Calculated properties

transition-state theory on rev-vdW-DF2//r2SCAN+rVV10 gives the reaction [C2H3O2]* + WCl5 → Cl* + [C2H3O2]WCl4* at a full inhibitor layer of acetic acid (bound by AcOH → C2H3O2* + ½ H2; 7.4 per nm²) on bare W(110) slab (1.48 nm² cell, gas at 10 Pa) (remark: not checked against measurements; from a constrained structure, not a true saddle; the adsorbed precursor is ionized, so this holds only at about one per cell; with estimated vibrations) an activation energy for reaction out of the adsorbed state from the Arrhenius equation at 400 °C of 4.33 eV and a log10(k/s⁻¹) from the adsorbed state at 400 °C of -19.8.
transition-state theory on optB88-vdW//r2SCAN+rVV10 predicts that the reaction Hf(NEtMe)4 → C12H31HfN4* + H* (by C-H scission, on the surface's metal atoms; Hf(NEtMe)4 = tetrakis(ethylmethylamido)hafnium) on clean TiN(100) (1.16 nm² cell, gas at 10 Pa) (remark: r2SCAN+rVV10 missed its lab check on sticking probabilities; crowded by its periodic images) has an activation energy for reaction out of the adsorbed state from the Arrhenius equation at 250 °C of 1.03 eV, a log10(k/s⁻¹) from the adsorbed state at 250 °C of 3.1, a log10 of the backward rate constant (s⁻¹) at 250 °C of 7.9 and a log10 of the reactive sticking probability at 250 °C of 0.0.
transition-state theory on optB88-vdW//r2SCAN+rVV10 gives the reaction MoO2Cl2 → MoOCl2* + O* at a full inhibitor layer of methanesulfonic acid (bound by MeSO3H → CH3SO3* + ½ H2; 5.9 per nm²) on bare Mo(110) slab (1.54 nm² cell, gas at 10 Pa) (remark: not checked against measurements; an inhibitor lifts off the surface, over an unknown barrier; from a constrained structure, not a true saddle; includes a rearrangement of the surface; the inhibitors move aside, over an unknown barrier; the top may be a constrained point on the way into the layer; with estimated vibrations) an activation energy for reaction out of the adsorbed state from the Arrhenius equation at 400 °C of 1.50 eV, a log10(k/s⁻¹) from the adsorbed state at 400 °C of 2.3, a log10 of the backward rate constant (s⁻¹) at 400 °C of 6.5 and a log10(forward TOF / s⁻¹) at 400 °C, without the back reaction of -5.9.
transition-state theory on optB88-vdW//r2SCAN+rVV10 predicts that the reaction O-H* + Ru(EtCp)2 → O-Ru(EtCp)* + EtCpH (Ru(EtCp)2 = bis(ethylcyclopentadienyl)ruthenium) at a full inhibitor layer of pyridine (bound by pyridine + H* → C5H6N*; 1.4 per nm²), less one molecule per cell, on a-TiO₂ with a surface OH coverage of 4.1 per nm² (1.46 nm² cell, gas at 10 Pa) (remark: not checked against measurements; one patch of a glass that a learned potential made; with estimated vibrations) has an activation energy for reaction out of the adsorbed state from the Arrhenius equation at 250 °C of 1.57 eV, a log10(k/s⁻¹) from the adsorbed state at 250 °C of -2.2, a log10 of the backward rate constant (s⁻¹) at 250 °C of 7.3, a kB T² d ln k_des/dT for the gaseous product at 250 °C of 0.98 eV, a log10(k_des/s⁻¹) of the gaseous product at 250 °C of 8.8 and a log10 of the reactive sticking probability at 250 °C of -10.5.
transition-state theory on ωB97M-V//r2SCAN+rVV10 gives the reaction O-H* + Ru(EtCp)(dmpd) → O-Ru(EtCp)* + Hdmpd (Ru(EtCp)(dmpd) = (2,4-dimethylpentadienyl)(ethylcyclopentadienyl)ruthenium) at a full inhibitor layer of bis(dimethylamino)dimethylsilane (bound by SiMe2(NMe2)2 + H* → SiC4H12N* + C2H7N; 2.1 per nm²) on a-SiO₂ with a surface OH coverage of 4.1 per nm² (1.45 nm² cell, gas at 10 Pa) (remark: not checked against measurements; one patch of a glass that a learned potential made; the slab has a lower form; with estimated vibrations) an activation energy for reaction out of the adsorbed state from the Arrhenius equation at 250 °C of 1.24 eV, a log10(k/s⁻¹) from the adsorbed state at 250 °C of 1.5, a log10 of the backward rate constant (s⁻¹) at 250 °C of 9.7, a kB T² d ln k_des/dT for the gaseous product at 250 °C of 1.44 eV, a log10(k_des/s⁻¹) of the gaseous product at 250 °C of 5.8 and a log10 of the reactive sticking probability at 250 °C of -13.5.
transition-state theory on ωB97M-V//r2SCAN+rVV10 predicts that the reaction CH3O3S* + H2 → MeSO3H + H* at a full inhibitor layer of methanesulfonic acid (bound by MeSO3H + OH* → CH3SO3* + H2O; 3.6 per nm²) on a-Al₂O₃ with a surface OH coverage of 7.2 per nm² (1.11 nm² cell, gas at 10 Pa) (remark: r2SCAN+rVV10 missed its lab check on layers' densities and losses; a lower path may exist; one patch of a glass that a learned potential made; the reference surface relaxed to a lower form; the slab has a lower form) has an activation energy for reaction out of the adsorbed state from the Arrhenius equation at 250 °C of 2.18 eV, a log10(k/s⁻¹) from the adsorbed state at 250 °C of -10.5, a log10 of the backward rate constant (s⁻¹) at 250 °C of 7.5 and a log10 of the reactive sticking probability at 250 °C of -24.4.
transition-state theory on ωB97M-V//r2SCAN+rVV10 gives the reaction Ge-H* + AsH3 → Ge-AsH2* + H2 on 2×1 reconstruction of the Si₀.₅Ge₀.₅ (100) surface terminated with one hydrogen per dimerized atom (1.22 nm² cell, gas at 10 Pa) (remark: r2SCAN+rVV10 missed its lab check on sticking probabilities; one random arrangement of the alloy; with estimated vibrations) an activation energy for reaction out of the adsorbed state from the Arrhenius equation at 250 °C of 2.35 eV, a log10(k/s⁻¹) from the adsorbed state at 250 °C of -10.5, a log10 of the backward rate constant (s⁻¹) at 250 °C of -10.2 and a log10 of the reactive sticking probability at 250 °C of -23.1.
transition-state theory on r2SCAN+rVV10 gives the reaction Zr(NMe2)4 → C8H23N4Zr* + H* (by C-H scission; Zr(NMe2)4 = tetrakis(dimethylamido)zirconium) at a full inhibitor layer of acetic acid (bound by AcOH → C2H3O2* + ½ H2; 6.7 per nm²) on bare Cu(111) (1.48 nm² cell, gas at 10 Pa) (remark: not checked against measurements; an unconfirmed saddle; the inhibitors move aside, over an unknown barrier; with estimated vibrations) an activation energy for reaction out of the adsorbed state from the Arrhenius equation at 250 °C of 0.85 eV, a log10 of the prefactor of the reaction from the adsorbed state in s⁻¹ at 250 °C of 10.7, a log10(k/s⁻¹) from the adsorbed state at 250 °C of 2.5, a log10 of the backward rate constant (s⁻¹) at 250 °C of 6.7 and a log10 of the reactive sticking probability at 250 °C of -11.9.
transition-state theory on rev-vdW-DF2//r2SCAN+rVV10 gives the reaction Ru(EtCp)2 → C14H17Ru* + H* (by C-H scission; Ru(EtCp)2 = bis(ethylcyclopentadienyl)ruthenium) at a full inhibitor layer of 1,2-ethanedithiol (bound by ethanedithiol → C2H5S2* + ½ H2; 3.2 per nm²), less one molecule per cell, on bare Ru(0001) (1.57 nm² cell, gas at 10 Pa) (remark: not checked against measurements; with estimated vibrations) an activation energy for reaction out of the adsorbed state from the Arrhenius equation at 250 °C of 0.33 eV, a log10(k/s⁻¹) from the adsorbed state at 250 °C of 9.7, a log10 of the backward rate constant (s⁻¹) at 250 °C of 6.5 and a log10 of the reactive sticking probability at 250 °C of -0.1.
transition-state theory on r2SCAN+rVV10 predicts that the reaction O-H* + HfCp(NMe2)3 → O-Hf(C5H5)(NMe2)2* + HNMe2 (HfCp(NMe2)3 = (cyclopentadienyl)tris(dimethylamido)hafnium) at a full inhibitor layer of 2,2,6,6-tetramethyl-3,5-heptanedione (enol) (bound by Hthd + OH* → C11H19O2* + H2O; 1.7 per nm²) on a-HfO₂ with a surface OH coverage of 6.7 per nm² (1.19 nm² cell, gas at 10 Pa) (remark: not checked against measurements; from a constrained structure, not a true saddle; one patch of a glass that a learned potential made; with estimated vibrations) has an activation energy for reaction out of the adsorbed state from the Arrhenius equation at 250 °C of 4.34 eV, a log10 of the prefactor of the reaction from the adsorbed state in s⁻¹ at 250 °C of 8.1, a log10(k/s⁻¹) from the adsorbed state at 250 °C of -33.8 and a log10 of the reactive sticking probability at 250 °C of -46.5.
transition-state theory on HSE06-D3(BJ)//r2SCAN+rVV10 gives the reaction N-H* + Mo(NtBu)2(NMe2)2 → N-Mo(NtBu)2(NMe2)* + HNMe2 (Mo(NtBu)2(NMe2)2 = bis(tert-butylimido)bis(dimethylamido)molybdenum) on AlN(0001) slab in which three of every four top aluminum atoms carry NH₂ and the fourth carries NH₃ (1.00 nm² cell, gas at 10 Pa) (remark: r2SCAN+rVV10 missed its lab check on sticking probabilities; a lower path may exist; crowded by its periodic images; the polar slab has an unscreened field) an activation energy for reaction out of the adsorbed state from the Arrhenius equation at 250 °C of 1.25 eV and a log10(k/s⁻¹) from the adsorbed state at 250 °C of -3.1.
transition-state theory on optB88-vdW//r2SCAN+rVV10 predicts that the reaction O-H* + SiMe3(NMe2) → O-SiMe3* + HNMe2 (SiMe3(NMe2) = (dimethylamino)trimethylsilane) on Cu₂O(100) surface bearing 5.6 bridging OH groups per nm², representing the native oxide of copper (1.43 nm² cell, gas at 10 Pa) (remark: r2SCAN+rVV10 missed its lab check on sticking probabilities) has an activation energy for reaction out of the adsorbed state from the Arrhenius equation at 250 °C of 0.81 eV, a log10(k/s⁻¹) from the adsorbed state at 250 °C of 4.2, a log10 of the backward rate constant (s⁻¹) at 250 °C of -2.6 and a log10 of the reactive sticking probability at 250 °C of -4.4.
transition-state theory on rev-vdW-DF2//r2SCAN+rVV10 predicts that the reaction N-H* + SiMe(NMe2)3 → N-SiMe(NMe2)2* + HNMe2 (SiMe(NMe2)3 = tris(dimethylamino)(methyl)silane) on amorphous Si₃N₄ film surface with NH₂ and NH site densities of 4.3 and 4.3 nm⁻², respectively (1.16 nm² cell, gas at 10 Pa) (remark: this method missed its lab check on sticking probabilities; its edge-sharing tetrahedra may be unusually reactive; one patch of a glass that a learned potential made; the slab has a lower form) has an activation energy for reaction out of the adsorbed state from the Arrhenius equation at 250 °C of 1.49 eV, a log10(k/s⁻¹) from the adsorbed state at 250 °C of -3.6, a log10 of the backward rate constant (s⁻¹) at 250 °C of -6.1 and a log10 of the reactive sticking probability at 250 °C of -16.4.
transition-state theory on ωB97M-V//r2SCAN+rVV10 predicts that the reaction O-H* + Hf(NMe2)4 → O-Hf(NMe2)3* + HNMe2 (Hf(NMe2)4 = tetrakis(dimethylamido)hafnium) at a full inhibitor layer of trimethoxy(propyl)silane (bound by Si(nPr)(OMe)3 + H* → SiC5H13O2* + CH4O; 2.3 per nm²), less one molecule per cell, on hydroxylated monoclinic ZrO₂ (1̄11) surface with a bridging OH density of 4.5 nm⁻² (1.33 nm² cell, gas at 10 Pa) (remark: not checked against measurements; with estimated vibrations) has an activation energy for reaction out of the adsorbed state from the Arrhenius equation at 250 °C of 0.34 eV, a log10(k/s⁻¹) from the adsorbed state at 250 °C of 9.8, a log10 of the backward rate constant (s⁻¹) at 250 °C of 5.5 and a log10 of the reactive sticking probability at 250 °C of 0.0.
transition-state theory on optB88-vdW//r2SCAN+rVV10 gives the reaction CoCp2 → C10H9Co* + H* (by C-H scission; CoCp2 = bis(cyclopentadienyl)cobalt) at a full inhibitor layer of acetylacetone (enol) (bound by Hacac → C5H7O2* + ½ H2; 2.7 per nm²) on bare Co(0001) slab (1.47 nm² cell, gas at 10 Pa) (remark: not checked against measurements; the inhibitors move aside, over an unknown barrier; with estimated vibrations) an activation energy for reaction out of the adsorbed state from the Arrhenius equation at 250 °C of 2.38 eV, a log10(k/s⁻¹) from the adsorbed state at 250 °C of -11.8 and a log10 of the reactive sticking probability at 250 °C of -21.9.